formula	system	method	remark	S-H distance at the transition state (a bond that the reaction breaks) [Å]	lower bound on the transition state's imaginary frequency [cm-1]	zero-point correction to the transition-state energy (relative to the separated reactants) [eV]
bare ruthenium(0001)	reaction MeSH → SMe* + H* (by S-H scission; MeSH = methanethiol), 1.01 nm² cell	r²SCAN+rVV10	-	1.43	132	0.00
clean TiN (100) facet	reaction CF3C2H4SH → C3H4F3S* + H* (by S-H scission, on the surface's metal atoms), 1.16 nm² cell	r²SCAN+rVV10	a structure isn't fully relaxed	1.76	1015	-0.13